First-principles data

According to r²SCAN, an In atom (bonded to 5 O; 3.75 Å from the defect) at an O vacancy (charge +2; the missing O was bonded to 1 In and 4 Zn; nearest metals Zn at 2.0 Å, Zn at 2.0 Å, In at 2.3 Å, Zn at 2.8 Å and Zn at 2.9 Å) in indium zinc oxide (amorphous, 1 In per 3 Zn) (remark: such values missed their lab check, which had only other elements; a learned potential made the glass) has a ¹¹⁵In quadrupolar coupling constant C_Q of -175 MHz and a quadrupole asymmetry parameter η of 0.71.
According to HSE06 on r2SCAN geometries, an In atom (bonded to 5 O; 3.83 Å from the defect) at interstitial H (charge -1; as H on metal; nearest metals Zn at 1.6 Å, In at 1.9 Å, In at 2.4 Å, In at 3.1 Å and In at 3.2 Å) in amorphous multicomponent oxide with In, Ga and Zn cations in a mole ratio of 4:2:3 (remark: such values missed their lab check, which had only other elements; a learned potential made the glass; usually not the lowest form at this charge; includes a lasting rearrangement of the glass) has a ¹¹⁵In quadrupolar coupling constant C_Q of 130 MHz.
According to r²SCAN, an In atom (bonded to 6 O; 2.92 Å from the defect) at interstitial H (charge -1; as H on metal; nearest metals In at 1.8 Å, Ga at 2.7 Å, In at 2.9 Å, Ga at 3.3 Å and Ga at 3.7 Å) in amorphous multicomponent oxide with In, Ga and Zn cations in a mole ratio of 2:2:1 (remark: such values missed their lab check, which had only other elements; a learned potential made the glass; usually not the lowest form at this charge; includes a lasting rearrangement of the glass) has a ¹¹⁵In quadrupolar coupling constant C_Q of -282 MHz and a quadrupole asymmetry parameter η of 0.50.
According to r²SCAN, an In atom (bonded to 5 O; 3.89 Å from the defect) at an O vacancy holding one H (charge +1; as H on metal; the missing O was bonded to 3 In and 1 Ga; nearest metals Ga at 1.9 Å, In at 2.2 Å, In at 2.4 Å, In at 2.5 Å and Ga at 3.4 Å) in amorphous multicomponent oxide with In, Ga and Zn cations in a mole ratio of 2:1:2 (remark: such values missed their lab check, which had only other elements; a learned potential made the glass) has a ¹¹⁵In quadrupolar coupling constant C_Q of 268 MHz and a quadrupole asymmetry parameter η of 0.73.